Simulation summary

| Compound | Case | Functional | Remark | Result |
|---|---|---|---|---|
| In solute at the Σ5(210)[001] STGB in fcc Ir | replacing the most tightly squeezed iridium atom, one solute atom for every 0.83 nm² | r2SCAN | this method missed its lab check | solute binding energy relative to a substitutional site in bulk Ir, negative if bound -0.04 eV |
| interfacial Mo at coincident Ir(111)/w-AlN(000-1) (N-terminated) | on the most loosely packed Ir site, 0.77 nm²/solute, 4:3 matched surface cells, rotated 30°, AlN strained by 1%/1% | r2SCAN | not checked against measurements; an idealized interface, with no sites tried inside the AlN | solute binding energy relative to a substitutional site in bulk Ir, negative if bound 0.29 eV |
| Ru at the Ir(111)/bilayer graphene coincidence interface | solute substituted into the most open Ir site, one per 0.83 nm², 13:16 surface cells matched, rotation angle 13.9°, graphene strains -0.5% and -0.5% | r²SCAN+rVV10 | not checked against measurements; an idealized interface, with no sites tried inside the graphene | solute binding energy relative to a substitutional site in bulk Ir, negative if bound 0.28 eV |
| Si at the coincidence interface of Ir(111) with β-Si3N4(0001) | one solute atom per 1.60 nm², matched at 25:3 surface cells, rotated by 30°, Si3N4 strained by 3.2% and 3.2% | r2SCAN | not checked against measurements; an idealized interface, with no sites tried inside the Si3N4 | minimum segregation energy over all sites, relative to a substitutional site in bulk Ir (negative if bound) -1.38 eV |